First-principles data

SevenNet-l3i5 (machine-learned potential) gives the strontium tin niobium oxide Sr₂SnNbO₆ (P4/mmm, No. 123) a bulk modulus B0 of 141 GPa.

LDA gives alpha-SnO (remark: doubtful: so small a gap may close between the k-points) a calculated band gap of 0.03 eV. Measurements on it find a band gap of 0.7 eV (indirect, optical absorption).

GGA-PBE predicts that intermetallic AuAg₉In₂ (Cmmm, No. 65) (-1.6% uniaxial strain along [100]) has a density of states within about 0.4 eV of the Fermi energy of 0.284 states/eV per atom.

GGA-PBEsol gives NiAs-type PdSb (+1.5% biaxial strain in the (10-10) plane) a density of states within about 0.2 eV of the Fermi energy of 0.467 states/eV per atom.